Relaxed structures from a DFT study of Bi on Si's site at the Frank partial of vacancy type in Si (Fd-3m)

They can include metastable forms and reference structures, such as a clean host or a free molecule. Learned potentials proposed many of the starting structures, and made any amorphous part.

The defect in the dipole's cell (BiSi615, charge +1), relaxed in r2SCAN:
616
Lattice="21.269 -20.057 -2.2998 19.0102 20.057 1.6686 0 0 15.3992" pbc="T T T"
Si 31.875 -7.075 -0.571
Si 34.042 -6.049 -0.588
Si 34.051 -3.65 -0.614
Si 29.581 -3.14 -0.612
Si 36.287 -2.786 -0.621
Si 29.718 -10.604 -0.451
Si 23.001 -13.382 -0.361
Si 23.029 -11.03 -0.366
Si 25.257 -10.16 -0.395
Si 25.286 -7.8 -0.395
Si 20.733 -7.297 -0.358
Si 27.477 -6.798 -0.435
Si 20.722 -4.991 -0.352
Si 27.504 -4.419 -0.423
Si 22.921 -4.215 -0.363
Si 18.59 -1.134 -0.367
Si 18.445 -17.272 -0.338
Si 20.718 -16.52 -0.346
Si 20.745 -14.17 -0.341
Si 16.194 -13.312 -0.304
Si 16.202 -10.951 -0.295
Si 18.483 -10.337 -0.329
Si 18.495 -8.019 -0.336
Si 14.017 -6.879 -0.293
Si 14.033 -4.546 -0.329
Si 16.339 -4.169 -0.344
Si 22.731 -1.936 -0.299
Si 11.76 -9.711 -0.195
Si 11.728 -7.324 -0.164
Si 24.836 -1.115 -0.232
Si 7.359 -6.052 -0.084
Si 24.795 1.152 -0.137
Si 7.393 -3.634 -0.043
Si 9.662 -2.885 -0.047
Si 2.823 -0.38 0.043
Si 27.066 1.434 -0.043
Si 7.315 0.439 0.13
Si 9.549 -0.348 0.241
Si 30.807 0.491 0.891
Si 32.983 -0.414 1.168
Si 30.756 -3.942 1.284
Si 32.913 -2.861 1.309
Si 13.176 -1.367 1.277
Si 39.708 -0.378 1.306
Si 37.462 0.4 1.281
Si 30.634 2.971 1.344
Si 30.732 -6.367 1.355
Si 15.454 -1.137 1.434
Si 32.909 3.68 1.359
Si 32.93 6.094 1.405
Si 26.372 -13.261 1.536
Si 26.396 -10.886 1.523
Si 28.579 -9.894 1.481
Si 28.611 -7.509 1.472
Si 24.12 -7.137 1.537
Si 26.307 -3.86 1.524
Si 15.427 1.128 1.532
Si 28.553 7.358 1.487
Si 28.522 9.746 1.519
Si 21.866 -17.286 1.576
Si 24.124 -16.489 1.568
Si 17.324 -14.117 1.614
Si 24.144 -14.127 1.561
Si 19.601 -13.419 1.589
Si 19.625 -11.08 1.591
Si 21.879 -10.314 1.564
Si 15.111 -10.091 1.639
Si 21.893 -7.981 1.563
Si 15.106 -7.747 1.626
Si 17.395 -7.24 1.592
Si 17.414 -4.942 1.582
Si 24.115 -4.807 1.553
Si 19.632 -4.224 1.576
Si 12.964 -3.654 1.595
Si 19.601 -1.918 1.568
Si 21.743 -1.146 1.629
Si 17.533 1.951 1.606
Si 26.244 4.581 1.645
Si 26.263 6.914 1.612
Si 21.801 10.361 1.65
Si 24.081 10.983 1.615
Si 24.096 13.344 1.625
Si 12.837 -10.639 1.712
Si 26.027 -1.573 1.704
Si 21.687 1.154 1.68
Si 17.356 4.23 1.68
Si 23.941 4.193 1.661
Si 12.774 4.421 1.739
Si 19.555 5.009 1.67
Si 19.547 7.315 1.676
Si 14.992 7.809 1.715
Si 21.785 8.042 1.655
Si 15.025 10.168 1.716
Si 17.253 11.044 1.686
Si 17.283 13.397 1.683
Si 19.538 14.188 1.663
Si 19.567 16.538 1.669
Si 21.84 17.293 1.661
Si 8.414 -6.995 1.824
Si 10.658 -6.367 1.787
Si 10.661 -3.949 1.836
Si 23.828 1.923 1.781
Si 12.804 6.798 1.754
Si 10.572 10.582 1.762
Si 3.979 -3.551 1.91
Si 6.249 -2.801 1.899
Si 27.523 0.23 1.944
Si 3.998 2.801 1.944
Si 10.694 3.145 1.932
Si 6.233 3.659 1.934
Si 6.243 6.053 1.909
Si 8.422 7.05 1.876
Si 6.198 -0.389 2.029
Si 3.962 0.408 1.98
Si 10.566 0.68 2.222
Bi 29.766 -0.748 2.996
Si 12.603 -0.119 3.144
Si 34.077 0.421 3.141
Si 34.053 -3.647 3.237
Si 36.286 -2.784 3.228
Si 36.315 -0.39 3.191
Si 31.869 -7.062 3.296
Si 34.04 -6.046 3.262
Si 29.591 -3.495 3.266
Si 34.034 2.836 3.274
Si 36.308 3.576 3.262
Si 29.622 3.979 3.342
Si 31.873 7.029 3.349
Si 29.716 -10.6 3.404
Si 27.456 -6.868 3.417
Si 27.438 -4.512 3.439
Si 16.448 -1.9 3.379
Si 29.628 6.402 3.388
Si 18.444 -17.274 3.512
Si 20.717 -16.523 3.503
Si 20.742 -14.174 3.51
Si 22.997 -13.39 3.489
Si 16.198 -13.309 3.549
Si 23.021 -11.041 3.485
Si 18.485 -10.336 3.521
Si 25.248 -10.182 3.456
Si 18.497 -8.018 3.514
Si 25.265 -7.831 3.456
Si 20.736 -7.295 3.493
Si 20.724 -4.989 3.498
Si 14.033 -4.546 3.521
Si 16.338 -4.169 3.507
Si 22.925 -4.213 3.49
Si 18.59 -1.134 3.484
Si 18.537 1.166 3.534
Si 14.219 1.584 3.451
Si 25.174 7.778 3.544
Si 25.172 10.121 3.532
Si 27.445 10.674 3.461
Si 16.204 -10.949 3.556
Si 14.018 -6.879 3.557
Si 22.742 -1.934 3.561
Si 24.847 -1.109 3.641
Si 20.677 1.939 3.597
Si 27.314 3.694 3.574
Si 13.973 3.869 3.639
Si 20.648 4.245 3.591
Si 16.161 4.822 3.614
Si 22.865 4.966 3.586
Si 16.159 7.149 3.631
Si 22.886 7.264 3.577
Si 18.385 7.998 3.606
Si 18.404 10.33 3.606
Si 13.884 10.887 3.646
Si 20.657 11.101 3.58
Si 13.912 13.265 3.635
Si 20.684 13.439 3.582
Si 16.138 14.139 3.611
Si 22.961 14.143 3.558
Si 16.16 16.502 3.604
Si 18.418 17.302 3.596
Si 11.76 -9.711 3.655
Si 11.728 -7.324 3.687
Si 24.81 1.159 3.736
Si 11.668 7.49 3.691
Si 11.707 9.879 3.686
Si 7.359 -6.051 3.765
Si 7.393 -3.634 3.807
Si 9.662 -2.885 3.802
Si 9.562 6.322 3.801
Si 2.824 -0.38 3.893
Si 0.578 0.395 3.869
Si 27.085 1.411 3.888
Si 7.368 2.875 3.863
Si 9.549 3.891 3.85
Si 7.313 0.439 3.979
Si 9.548 -0.348 4.09
Si 13.176 -1.367 5.126
Si 33.031 -0.42 5.081
Si 37.46 0.399 5.129
Si 30.734 -6.369 5.243
Si 30.768 -3.947 5.233
Si 32.924 -2.866 5.164
Si 39.707 -0.377 5.151
Si 30.865 0.487 5.17
Si 32.917 3.686 5.226
Si 28.579 -9.893 5.339
Si 28.611 -7.507 5.338
Si 15.453 -1.136 5.283
Si 30.642 2.986 5.262
Si 32.934 6.099 5.26
Si 28.553 7.358 5.338
Si 21.866 -17.286 5.426
Si 24.124 -16.489 5.419
Si 24.144 -14.127 5.411
Si 19.602 -13.419 5.44
Si 26.372 -13.26 5.388
Si 19.625 -11.08 5.442
Si 26.396 -10.886 5.377
Si 21.878 -10.315 5.416
Si 21.893 -7.983 5.415
Si 17.396 -7.24 5.442
Si 24.119 -7.141 5.392
Si 17.415 -4.943 5.432
Si 24.111 -4.813 5.408
Si 19.632 -4.224 5.427
Si 26.3 -3.866 5.395
Si 12.964 -3.654 5.444
Si 19.599 -1.919 5.418
Si 15.426 1.128 5.381
Si 28.523 9.746 5.368
Si 17.326 -14.117 5.466
Si 15.112 -10.09 5.49
Si 15.106 -7.746 5.476
Si 21.74 -1.146 5.482
Si 21.685 1.154 5.533
Si 17.533 1.952 5.455
Si 17.355 4.23 5.529
Si 23.942 4.193 5.512
Si 26.246 4.579 5.499
Si 19.555 5.009 5.52
Si 26.264 6.912 5.464
Si 19.546 7.315 5.526
Si 21.785 8.042 5.505
Si 21.8 10.361 5.499
Si 17.252 11.045 5.536
Si 24.081 10.983 5.465
Si 24.095 13.344 5.474
Si 17.283 13.397 5.532
Si 19.538 14.189 5.512
Si 19.567 16.539 5.518
Si 21.84 17.293 5.51
Si 12.838 -10.638 5.563
Si 10.657 -6.367 5.636
Si 26.072 -1.573 5.558
Si 23.823 1.925 5.642
Si 12.774 4.421 5.588
Si 12.804 6.798 5.604
Si 14.992 7.809 5.564
Si 15.025 10.168 5.565
Si 10.569 10.59 5.619
Si 8.414 -6.995 5.673
Si 10.661 -3.949 5.685
Si 6.249 -2.801 5.748
Si 8.421 7.053 5.728
Si 3.979 -3.55 5.76
Si 3.962 0.408 5.829
Si 3.998 2.801 5.793
Si 10.693 3.145 5.782
Si 6.233 3.66 5.785
Si 6.243 6.054 5.76
Si 6.198 -0.388 5.879
Si 27.683 0.139 5.862
Si 10.565 0.681 6.071
Si 29.702 -0.657 6.852
Si 12.602 -0.118 6.993
Si 34.128 0.415 7.025
Si 34.044 -6.051 7.115
Si 34.055 -3.653 7.095
Si 29.588 -3.145 7.106
Si 36.29 -2.788 7.082
Si 36.351 -0.394 7.057
Si 34.047 2.831 7.133
Si 36.314 3.576 7.116
Si 31.876 -7.077 7.165
Si 16.447 -1.9 7.229
Si 29.618 4.006 7.215
Si 29.625 6.418 7.245
Si 31.872 7.032 7.203
Si 23.002 -13.382 7.34
Si 23.029 -11.031 7.336
Si 29.718 -10.604 7.258
Si 25.258 -10.161 7.307
Si 25.287 -7.802 7.308
Si 20.733 -7.297 7.344
Si 27.478 -6.8 7.272
Si 20.722 -4.991 7.349
Si 27.506 -4.422 7.288
Si 22.921 -4.215 7.342
Si 18.588 -1.134 7.333
Si 14.217 1.584 7.3
Si 27.445 10.674 7.311
Si 18.45 -17.273 7.365
Si 20.722 -16.52 7.355
Si 20.747 -14.17 7.36
Si 16.19 -13.317 7.399
Si 16.2 -10.955 7.406
Si 18.482 -10.339 7.372
Si 18.495 -8.021 7.364
Si 14.017 -6.879 7.407
Si 14.033 -4.545 7.371
Si 16.338 -4.169 7.356
Si 22.75 -1.935 7.406
Si 18.534 1.166 7.385
Si 20.675 1.94 7.448
Si 27.315 3.683 7.423
Si 20.648 4.245 7.441
Si 22.865 4.967 7.436
Si 22.886 7.265 7.427
Si 25.174 7.778 7.394
Si 25.172 10.122 7.382
Si 20.657 11.101 7.429
Si 20.684 13.44 7.432
Si 22.96 14.144 7.407
Si 18.417 17.303 7.446
Si 11.76 -9.71 7.506
Si 11.728 -7.323 7.537
Si 24.86 -1.115 7.479
Si 13.973 3.87 7.489
Si 16.16 4.823 7.464
Si 16.158 7.15 7.481
Si 11.669 7.49 7.542
Si 18.384 7.998 7.455
Si 11.707 9.879 7.538
Si 18.404 10.331 7.456
Si 13.884 10.887 7.496
Si 13.912 13.265 7.485
Si 16.138 14.139 7.46
Si 16.16 16.503 7.454
Si 7.359 -6.05 7.614
Si 24.831 1.152 7.576
Si 7.393 -3.633 7.656
Si 9.662 -2.884 7.652
Si 2.823 -0.38 7.741
Si 0.576 0.395 7.717
Si 27.109 1.392 7.73
Si 7.368 2.875 7.713
Si 9.549 3.891 7.7
Si 9.562 6.322 7.652
Si 7.314 0.439 7.829
Si 9.548 -0.347 7.94
Si 30.735 0.375 8.809
Si 32.972 -0.422 8.898
Si 30.74 -3.889 9.032
Si 32.917 -2.861 9.013
Si 13.174 -1.366 8.975
Si 39.719 -0.379 9.009
Si 37.479 0.4 8.99
Si 30.723 -6.324 9.075
Si 15.451 -1.137 9.132
Si 30.624 2.919 9.081
Si 32.894 3.663 9.07
Si 32.925 6.082 9.109
Si 26.374 -13.256 9.238
Si 26.399 -10.879 9.226
Si 28.58 -9.882 9.186
Si 28.617 -7.492 9.182
Si 24.122 -7.137 9.24
Si 26.307 -3.857 9.234
Si 15.424 1.128 9.23
Si 28.55 7.365 9.191
Si 28.521 9.75 9.22
Si 21.87 -17.285 9.276
Si 24.127 -16.487 9.269
Si 17.324 -14.12 9.314
Si 24.146 -14.124 9.261
Si 19.601 -13.419 9.289
Si 19.625 -11.081 9.291
Si 21.879 -10.314 9.265
Si 15.11 -10.092 9.339
Si 21.895 -7.981 9.264
Si 15.105 -7.748 9.326
Si 17.394 -7.24 9.292
Si 17.413 -4.943 9.282
Si 24.119 -4.809 9.254
Si 19.631 -4.225 9.277
Si 12.964 -3.654 9.294
Si 19.602 -1.919 9.266
Si 21.744 -1.147 9.326
Si 17.529 1.953 9.303
Si 26.245 4.575 9.344
Si 26.263 6.91 9.311
Si 21.8 10.362 9.348
Si 24.08 10.985 9.313
Si 24.095 13.346 9.323
Si 12.836 -10.641 9.412
Si 26.066 -1.57 9.409
Si 21.691 1.153 9.378
Si 17.355 4.231 9.378
Si 23.942 4.19 9.36
Si 12.774 4.421 9.439
Si 19.554 5.01 9.368
Si 19.546 7.316 9.375
Si 14.992 7.809 9.414
Si 21.783 8.044 9.354
Si 15.025 10.169 9.415
Si 17.252 11.045 9.385
Si 17.283 13.397 9.382
Si 19.538 14.189 9.362
Si 19.567 16.539 9.368
Si 21.84 17.293 9.36
Si 8.413 -6.992 9.524
Si 10.657 -6.366 9.486
Si 10.661 -3.949 9.535
Si 23.833 1.919 9.479
Si 12.804 6.798 9.454
Si 10.573 10.581 9.476
Si 3.979 -3.55 9.61
Si 6.249 -2.801 9.598
Si 3.999 2.801 9.644
Si 10.693 3.145 9.632
Si 6.234 3.659 9.635
Si 6.243 6.053 9.611
Si 8.422 7.05 9.579
Si 6.198 -0.388 9.728
Si 27.68 0.137 9.71
Si 3.962 0.408 9.678
Si 10.565 0.68 9.922
Si 29.709 -0.668 10.654
Si 12.602 -0.119 10.844
Si 34.092 0.408 10.845
Si 34.054 -3.65 10.939
Si 29.587 -3.138 10.945
Si 36.288 -2.786 10.929
Si 36.328 -0.392 10.894
Si 31.865 -7.053 10.997
Si 34.041 -6.046 10.963
Si 34.038 2.824 10.975
Si 36.308 3.573 10.963
Si 29.62 3.985 11.038
Si 31.869 7.028 11.049
Si 29.718 -10.598 11.104
Si 27.48 -6.794 11.117
Si 27.508 -4.416 11.132
Si 16.446 -1.9 11.077
Si 29.625 6.404 11.087
Si 18.449 -17.273 11.21
Si 20.721 -16.52 11.203
Si 20.747 -14.17 11.209
Si 23.002 -13.381 11.189
Si 16.189 -13.317 11.247
Si 23.03 -11.029 11.184
Si 18.482 -10.339 11.221
Si 25.258 -10.158 11.156
Si 18.495 -8.021 11.213
Si 25.289 -7.799 11.156
Si 20.734 -7.297 11.193
Si 20.724 -4.99 11.197
Si 14.032 -4.545 11.22
Si 16.337 -4.169 11.206
Si 22.924 -4.214 11.188
Si 18.587 -1.134 11.179
Si 18.533 1.166 11.23
Si 14.218 1.583 11.151
Si 25.171 7.781 11.238
Si 25.171 10.124 11.23
Si 27.443 10.679 11.16
Si 16.2 -10.955 11.255
Si 14.017 -6.879 11.256
Si 22.745 -1.935 11.255
Si 24.852 -1.112 11.327
Si 20.673 1.94 11.289
Si 27.316 3.684 11.268
Si 13.974 3.868 11.338
Si 20.646 4.246 11.289
Si 16.161 4.822 11.314
Si 22.862 4.967 11.282
Si 16.159 7.149 11.331
Si 22.884 7.265 11.275
Si 18.385 7.998 11.305
Si 18.404 10.33 11.305
Si 13.885 10.886 11.347
Si 20.657 11.101 11.279
Si 13.915 13.263 11.338
Si 20.684 13.44 11.282
Si 16.141 14.137 11.312
Si 22.961 14.144 11.257
Si 16.163 16.5 11.306
Si 18.42 17.302 11.297
Si 11.759 -9.71 11.354
Si 11.728 -7.323 11.386
Si 24.825 1.153 11.424
Si 11.67 7.487 11.395
Si 11.71 9.874 11.394
Si 7.359 -6.051 11.466
Si 7.393 -3.634 11.507
Si 9.662 -2.885 11.502
Si 9.563 6.32 11.503
Si 2.829 -0.381 11.594
Si 0.587 0.395 11.57
Si 27.102 1.394 11.568
Si 7.368 2.874 11.563
Si 9.55 3.89 11.551
Si 7.313 0.439 11.68
Si 9.548 -0.348 11.79
Si 30.741 0.374 12.608
Si 32.975 -0.422 12.741
Si 13.177 -1.367 12.826
Si 37.472 0.399 12.825
Si 30.722 -6.321 12.922
Si 30.738 -3.886 12.873
Si 32.917 -2.861 12.859
Si 39.715 -0.378 12.852
Si 30.623 2.919 12.915
Si 32.894 3.663 12.914
Si 28.579 -9.881 13.034
Si 28.616 -7.49 13.028
Si 15.454 -1.137 12.982
Si 32.924 6.082 12.956
Si 28.549 7.366 13.031
Si 21.867 -17.285 13.126
Si 24.125 -16.487 13.118
Si 24.145 -14.124 13.11
Si 19.602 -13.419 13.138
Si 26.373 -13.255 13.087
Si 19.625 -11.08 13.14
Si 26.399 -10.879 13.074
Si 21.879 -10.313 13.113
Si 21.895 -7.981 13.112
Si 17.395 -7.24 13.141
Si 24.122 -7.136 13.087
Si 17.414 -4.943 13.131
Si 24.117 -4.809 13.103
Si 19.631 -4.225 13.125
Si 26.305 -3.859 13.077
Si 12.964 -3.654 13.144
Si 19.595 -1.92 13.113
Si 15.427 1.128 13.08
Si 28.521 9.751 13.066
Si 17.325 -14.118 13.162
Si 15.11 -10.091 13.188
Si 15.105 -7.747 13.175
Si 21.735 -1.146 13.172
Si 21.677 1.154 13.223
Si 17.534 1.952 13.154
Si 17.356 4.23 13.229
Si 23.938 4.194 13.208
Si 26.239 4.588 13.182
Si 19.555 5.009 13.219
Si 26.26 6.919 13.156
Si 19.546 7.315 13.225
Si 21.784 8.042 13.204
Si 21.8 10.361 13.199
Si 17.254 11.044 13.236
Si 24.081 10.983 13.164
Si 24.095 13.344 13.174
Si 17.285 13.395 13.233
Si 19.539 14.188 13.212
Si 19.568 16.538 13.219
Si 21.841 17.293 13.211
Si 12.837 -10.639 13.26
Si 10.657 -6.367 13.336
Si 26.057 -1.572 13.256
Si 23.815 1.924 13.318
Si 12.775 4.417 13.289
Si 12.807 6.793 13.304
Si 14.993 7.808 13.264
Si 15.027 10.167 13.266
Si 10.568 10.597 13.319
Si 8.413 -6.995 13.374
Si 10.661 -3.949 13.385
Si 6.249 -2.801 13.449
Si 8.422 7.054 13.428
Si 3.979 -3.551 13.46
Si 27.669 0.138 13.539
Si 3.964 0.409 13.531
Si 3.999 2.802 13.494
Si 10.694 3.143 13.482
Si 6.234 3.661 13.485
Si 6.244 6.055 13.46
Si 6.199 -0.389 13.58
Si 10.566 0.679 13.772
Si 29.704 -0.662 14.453
Si 36.34 -0.393 14.737
Si 12.604 -0.119 14.694
Si 34.112 0.412 14.68
Si 34.043 2.828 14.818
Si 36.312 3.575 14.809
Si 16.449 -1.899 14.929
Si 29.615 4.006 14.866
Si 29.623 6.418 14.93
Si 31.87 7.031 14.895
Si 14.22 1.583 15.001
Si 27.445 10.674 15.011
Si 18.536 1.166 15.083
Si 20.677 1.939 15.145
Si 27.31 3.717 15.108
Si 20.647 4.245 15.14
Si 22.864 4.966 15.134
Si 22.886 7.264 15.126
Si 25.174 7.778 15.091
Si 25.172 10.122 15.081
Si 20.657 11.101 15.13
Si 20.685 13.439 15.132
Si 22.961 14.143 15.107
Si 18.419 17.302 15.146
Si 13.974 3.868 15.189
Si 16.161 4.822 15.164
Si 16.16 7.149 15.181
Si 11.67 7.487 15.239
Si 18.385 7.997 15.156
Si 11.71 9.874 15.232
Si 18.405 10.33 15.156
Si 13.885 10.886 15.195
Si 13.914 13.264 15.183
Si 16.14 14.138 15.16
Si 16.161 16.501 15.153
Si 9.563 6.319 15.349
Si 0.577 0.395 15.419
Si 7.369 2.874 15.412
Si 9.55 3.89 15.4
